DFT results

According to PBEsol ΔSCF on r2SCAN+rVV10 geometries, a C atom (in C2H5; bonded to 2 H and C, and to Ge of the surface) of reacted AlEt3 (split into C4H10Al (on Ge) and C2H5 (on Ge)) on clean Ge(100)-p(2×2) with buckled dimers (coverage = 0.78/nm2) (remark: not checked against measurements; other products may be lower) has a binding-energy shift ΔEB of the C 1s level relative to C with 2 H, C and Al as neighbors in gaseous Et3Al of -0.79 eV.
At the HSE06 level, a Si vacancy with added 2 H near the interface of SiO2 on the polar faces of 4H-SiC (4H-SiC(0001) Si-face/SiO2, interface no. 1, 0.7 Å on the semiconductor side) (remark: one site in one model; the passivant doesn't stay bonded at the defect; the defect moves or rebonds away from this site; its depth differs with its charge) shows a net magnetic moment (spin only) in charge state +3 of 1 μ_B and a Hirshfeld spin population of the most spin-polarized atom, C, charge state +3 of 0.51 μ_B.
According to HSE06, an Ir_Al center in Al8As7Sb in F-43m (ordered alloy, 16e Wyckoff site, mixed As3Sb1 coordination shell, average bond length 2.49 Å) (remark: spin-orbit coupling matters here, and is left out; less sure for a partly filled d or f shell; a charge may not be stable) has a charge-state transition level (2+/+) referenced to the VBM of 0.13 eV and a charge-state transition level (2+/+) under the CBM of 1.54 eV.
According to r2SCAN+rVV10, a lone K adatom on free-standing Cairo-pentagonal monolayer PdSe2 (remark: such values missed their lab check) has a charge-state transition level (+/0) referenced to the VBM of 0.98 eV, a charge-state transition level (+/0) under the CBM of 0.63 eV, a (+1/0) transition level referenced to vacuum of -4.63 eV, a charge-state transition level (0/-) referenced to the VBM of 1.77 eV, a charge-state transition level (0/-) under the CBM of -0.15 eV and a (0/-1) transition level referenced to vacuum of -3.85 eV.
At the harmonic transition-state theory on RPBE//rev-vdW-DF2 level, the step cyclo[C(CH3)(NCH3)N(CH3)SiH]* → SiHN(C(CH3)(NCH3))(CH3)* on the Ni(111) slab shows a log10 of the forward rate constant in s⁻¹ at 200 °C of 8.1, a log10 of the forward rate constant in s⁻¹ at 300 °C of 8.8, a log10 of the forward rate constant in s⁻¹ at 400 °C of 9.4 and a log10 kb(300 °C) in s⁻¹, backward reaction of 1.2.
At the optB88-vdW//rev-vdW-DF2 level, the reaction MoO2Br2(g) + 8/3 SiH3CH3(g) → MoSi2(s) + 2/3 SiBr3CH3(g) + 2 CO(g) + 7 H2(g) (remark: this method missed its lab check, putting depositions too far uphill) shows a ZPE-uncorrected reaction energy (electronic energies only) of 2.67 eV, a free energy change of the reaction at 200 °C, 1 bar of each gas of -1.23 eV, a free energy change of the reaction at 300 °C, 1 bar of each gas of -1.89 eV and a free energy change of the reaction at 400 °C, 1 bar of each gas of -2.56 eV.
At the optB88-vdW on rev-vdW-DF2 geometries level, an ordered monolayer of the carboxylic acid C19H38O2 (R-COOH → RCOO* + H*, R = octadecyl, H* on a surface anion) on bare wurtzite ZnO(10-10) (4.47 molecules per nm², 3 per cell) (remark: this kind of calculation missed its lab check; such changes were mostly too negative) shows a vacuum level shift ΔE_vac on coating, excluding band bending of -0.59 eV.
At the HSE06 (relaxed in HSE06) + transition-state theory with r2SCAN prefactors level, H_i in a-In-W-O (In:W = 5:1) (independent structural model 3 with 165 atoms) (remark: a learned potential made the glass; the activation energy is too high, to judge by measurements on In-Ga-Zn oxides) shows a log10 of the defect diffusivity in cm²/s, charge +1, 100 °C of -16.7, a log10 of the defect diffusivity in cm²/s, charge +1, 200 °C of -13.5, a log10 of the defect diffusivity in cm²/s, charge +1, 300 °C of -11.4 and a log10 of the defect diffusivity in cm²/s, charge +1, 400 °C of -10.0.